When Zn_Al (6-fold site) in Al4Bi2O9 in Pbam (1 in every 8 substituted) is calculated with r²SCAN, the a is 7.761 Å, the unit-cell edge length b is 8.218 Å, the c-axis lattice parameter is 5.734 Å, the doped-site bond distance d_avg, averaged over the 6 nearest neighbours is 2.044 Å and the ΔV/V (per-atom volumes) is 2.109 %.

We ran HSE on a (010) slab of Al3P2Sb in Imm2 (12.1-Å-thick slab) and found that its avg. NN distance rNN is 2.400 Å, its z_max − z_min of the slab's atomic positions is 10.46 Å and its minimum interatomic distance is 2.342 Å.

When Nb_Zn in ZnSiO3 in Ibam (Nb doping level: 12.5%) is calculated with GGA-PBEsol, the a is 9.343 Å, the unit-cell edge length b is 10.83 Å, the c-axis lattice parameter is 5.560 Å, the doped-site bond distance d_avg, averaged over the 4 nearest neighbours is 2.087 Å and the ΔV/V (per-atom volumes) is 0.518 %.

When CrZrB in P4/nmm is calculated with SevenNet-0 (machine-learned potential), the Hill shear modulus is 38.17 GPa, the modulus of elasticity (Hill average) is 102.9 GPa, the elastic stiffness c11 is 196.8 GPa, the elastic stiffness c12 is 175.8 GPa, the elastic stiffness c13 is 83.99 GPa and the elastic stiffness c33 is 96.67 GPa.

We ran HSEsol on Al6Cu3Ni2Co in Cmmm and found that its density of states within about 0.4 eV of the Fermi energy is 0.184 states/eV per atom, its spin polarization near EF is -10.49 % and its highest spin moment of any atom is 1.306 μB.

When the (100) surface of WPd2 in Immm (5.5 Å film) is calculated with GGA-PBEsol, the density of states within about 0.2 eV of the Fermi energy is 0.551 states/eV per atom.

When PbHgGe4Se4Te2 in Cm is calculated with LDA (remark: doubtful: it includes the strain energy of another functional's geometry), the heat of formation is -0.20 eV atom⁻¹.

When a (001) slab of BiMg8 in I4/mmm (8.9-Å-thick slab) is calculated with GGA-PBEsol, the surface formation energy is 0.70 J m⁻².

We ran TM on the (110) surface of LuFeNO in P4/mmm (6.9 Å film) and found that its E_vac − EF is 3.01 eV.

We ran GGA-PBEsol on Bi_Sn (4-fold site) in Sn3GaRh4La2 in C222 (1 in every 9 substituted) and found that its energy of substitution is 0.58 eV.

When a (110) slab of GaPdY2 in Fm-3m (7.4-Å-thick slab) is calculated with GGA-PBEsol, the E_vac − EF is 3.60 eV.

We ran r²SCAN on a (001) slab of W6Ta5Ti in Immm (6.8-Å-thick slab) and found that its surface formation energy is 3.09 J m⁻².

We ran optB88-vdW on Ge_Ga in GaZnNO in Pca21 (1 in every 8 substituted) and found that its calculated largest gap near EF is 1.284 eV and its calculated HOMO-LUMO gap is 0.000 eV.

We ran r2SCAN+SOC on Nb_Pd in Pd in Fm-3m (1 in every 27 substituted) and found that its density of states within about 0.4 eV of the Fermi energy is 1.364 states/eV per atom.

When F_O (next to 1 Ti) in Ti2ZrBa3O9 in Amm2 (1 in every 18 substituted) is calculated with r2SCAN+D3(BJ)-ATM (remark: doubtful: the moment doesn't fit the electron count, so bands are partly filled on this k-mesh), the total spin moment ms of the cell is 0.875 μB and the highest spin moment of any atom is 0.274 μB.

We ran r²SCAN on a (11-20) slab of CoRh2Ru in R-3m (4.0-Å-thick slab) (remark: doubtful) and found that its surface formation energy is 2.53 J m⁻².

When Fe_V in VOF2 in Cc (1 in every 8 substituted) is calculated with HSE (remark: doubtful), the calculated largest gap near EF is 2.080 eV.

When HgAg2SiSeTe3 in Cm is calculated with r²SCAN, the directionally averaged hole effective mass (harmonic mean) is 0.192 mₑ.

When Zn_Al (8-fold site) in Al3Ni4Hf in R-3m (1 in every 12 substituted) is calculated with HSE, the density of states within about 0.4 eV of the Fermi energy is 0.375 states/eV per atom.

We ran SevenNet-l3i5 (machine-learned potential) on a (100) slab of CuYAs2 in I4/mmm (3.9-Å-thick slab) and found that its surface formation energy is 0.86 J m⁻².

When Pb_Ti (site 3 of 5) in Cr2Ti5C2N5 in R3m (Pb doping level: 6.67%) is calculated with r²SCAN, the density of states within about 0.4 eV of the Fermi energy is 0.311 states/eV per atom, the spin polarization near EF is -10.93 %, the total spin moment ms of the cell is 13.15 μB and the highest spin moment of any atom is 2.517 μB.

When B_N (next to 1 Hf and 5 Zr) in ordered Hf0.6Zr0.4N in I4/mmm (1 in every 25 substituted) is calculated with r2SCAN+D3(BJ) (remark: doubtful: it includes the strain energy of another functional's geometry), the energy of substitution is 2.36 eV.

When a (100) slab of Co3Mo in Pmmn (8.0-Å-thick slab) is calculated with r²SCAN (remark: doubtful), the net spin moment is 0.69 μB per atom.

We ran HSE on a (11-20) slab of InAuSb in P3m1 (6.1-Å-thick slab) and found that its calculated E_gap is 0.00 eV.

We ran PBEsol+DMFT on TiZr2CN2 in P3m1 and found that its maximum long-time d-shell magnetic moment in the paramagnetic phase is 0.064 μB and its maximum short-time (τ = 0) d-shell moment is 1.443 μB.

When the (010) surface of In4GaAs4Sb in Cm (8.6 Å film) is calculated with r²SCAN, the avg. NN distance rNN is 2.578 Å, the z_max − z_min of the slab's atomic positions is 7.521 Å and the minimum interatomic distance is 2.430 Å.

When a sheet of CdSrAsI in R-3m (number of layers: 2) is calculated with rVV10, the calculated Eg (direct) is 0.508 eV.

When Ge_Sb in ordered ScAs0.5Sb0.5 in R-3m (1 in every 7 substituted) is calculated with GGA-PBEsol, the energy of substitution is 0.72 eV.

When neutral Ni_B in AlNi3YB in P6/mmm (36-atom supercell, elemental reference states) is calculated with r2SCAN+rVV10, the defect formation energy is 2.38 eV.

We ran LDA on ZnAgAsO4 in I-4 (remark: doubtful: it relaxed to a cell whose proportions differ from the given one's by over 8%) and found that its elastic stiffness c44 is 16.44 GPa, its ν_VRH is 0.389, its longitudinal sound velocity vl (polycrystalline) is 3.152 km s⁻¹, its shear sound speed (polycrystalline) is 1.343 km s⁻¹ and its Debye temperature from elastic constants is 191.0 K.

When neutral O_i in BiRhBaO6 in P312 (27-atom supercell, elemental reference states) is calculated with vdW-DF2 (remark: doubtful: it includes the strain energy of another functional's geometry), the defect formation energy is 0.98 eV.

When Al2ZnPtCa in I4mm is calculated with r2SCAN+rVV10, the calculated E_gap is 0.00 eV.